{"compound": "AgAlF6Tl2", "space_group": "No. 225", "method": "HSE06", "average volume per atom [A^3/atom]": 15.9}
{"compound": "AuMgPtSc", "space_group": "No. 216", "system": "in the MgScPtCu lattice", "method": "optPBE-vdW", "wavenumber of the lowest-lying optical phonon at the Brillouin zone centre (negative if imaginary) [cm⁻¹]": 84.23}
{"compound": "ordered Si0.5Sn0.5", "space_group": "No. 187", "system": "(0001) in-plane biaxial strain of +2%", "method": "HSE06", "computed band-gap energy [eV]": 0.40}
{"compound": "BP", "space_group": "No. 194", "method": "HSE03", "computed band-gap energy [eV]": 0.00, "expt.": "BP (F-43m): band gap 2.0 eV (298 K)"}
{"compound": "C5Mo2TiW2", "space_group": "No. 156", "method": "HISS", "computed band-gap energy [eV]": 0.00}
{"compound": "Sc6Se3Te2O", "space_group": "C2/m", "method": "SevenNet-l3i5 (machine-learned potential)", "average volume per atom [A^3/atom]": 20.3}
{"compound": "ω-Mo", "method": "r2SCAN", "electronic density of states near the Fermi level (within about 0.2 eV) [states/eV per atom]": 1.272, "⟨v_F⟩ [10⁵ m/s]": 4.228}
{"compound": "ordered HgSe0.8Te0.2", "space_group": "No. 160", "system": "in the Cd5Se4Te lattice", "method": "r2SCAN", "wavenumber of the lowest-lying optical phonon at the Brillouin zone centre (negative if imaginary) [cm⁻¹]": 13.33}
{"compound": "In2Se4Zn", "space_group": "No. 111", "method": "HSE06", "computed band-gap energy [eV]": 1.82, "expt.": "In2Se4Zn (phase not stated): band gap 1.82 eV (single crystal, photoelectric measurements)"}
{"compound": "Hf7ZrO4", "space_group": "Cm", "method": "r2SCAN", "formation enthalpy [eV per atom]": -1.89}
{"compound": "HfSiTi", "space_group": "No. 129", "system": "uniaxial strain ε = +0.8% along [110]", "method": "TM", "average volume per atom [A^3/atom]": 16.9}
{"compound": "NbO6Sr2Ti", "space_group": "No. 87", "system": "uniaxial strain ε = +2% along [110]", "method": "vdW-DF2", "electronic density of states near the Fermi level (within about 0.2 eV) [states/eV per atom]": 0.232}